DFT results

compound & space group & case & method & remark & result \\
\hline
β1-potassium hexafluorouranate(IV) & - & - & r²SCAN-L & - & maximum spin magnetic moment on a single atom 1.970 μ_B \\
ferroelectric orthorhombic zirconium(IV) oxide & - & Re incorporated on the Zr sublattice, sublattice concentration 1/8 & r²SCAN+rVV10 & doubtful: differences from other cells or methods may come from unequal k-meshes, smearings or other settings & maximum spin magnetic moment on a single atom 1.698 μ_B \\
K2NaMnCl6 & I4/m & - & SOGGA11 & - & maximum spin magnetic moment on a single atom 3.648 μ_B \\
AgCo4MnTe5Se3 & Cm & - & sX-LDA & - & maximum spin magnetic moment on a single atom 4.550 μ_B \\
rhombohedral I1 Li1 Ni2 O6 & #146 & - & PBEsol+SOC & - & maximum spin magnetic moment on a single atom 1.288 μ_B; maximum on-site orbital magnetic moment (absolute value) 0.107 μ_B \\
monoclinic Cr1 O6 Pd2 & #12 & two-dimensional crystal, 2-layer slab & r²SCAN+rVV10 & - & maximum spin magnetic moment on a single atom 1.929 μ_B \\
monoclinic Cl4 F2 Rb2 V1 & #12 & - & r²SCAN+D3(BJ)-ATM & - & maximum spin magnetic moment on a single atom 0.798 μ_B \\
cubic Ag1 Al1 Cr4 S8 & #216 & - & DFT (PBEsol) & not the ground state & maximum spin magnetic moment on a single atom 2.747 μ_B \\